{"formula": "SrLa2Cu6", "sg": "P6/mmm", "xc": "DFT (r2SCAN)", "bulk modulus B [GPa]": 64}
{"formula": "BeCdGe2As4", "sg": "I-4", "xc": "r2SCAN+rVV10", "bulk modulus B [GPa]": 70}
{"formula": "MoI3", "sg": "P63/mcm", "xc": "r2SCAN+U+rVV10", "bulk modulus B [GPa]": 13}
{"formula": "Sr3Ag4Sb4", "sg": "Immm", "xc": "DFT (r2SCAN)", "bulk modulus B [GPa]": 54}
{"formula": "Lu11Sn10", "sg": "I4/mmm", "xc": "DFT (r2SCAN)", "bulk modulus B [GPa]": 72}
{"formula": "Ca2Ge3O8", "sg": "C2/m", "xc": "r2SCAN+rVV10", "bulk modulus B [GPa]": 152}
{"formula": "SrMg6MnO8", "sg": "P4/mmm", "xc": "r2SCAN+U", "bulk modulus B [GPa]": 144}
{"formula": "AgMg2GaSe4", "sg": "I-42m", "xc": "r2SCAN+rVV10", "bulk modulus B [GPa]": 55}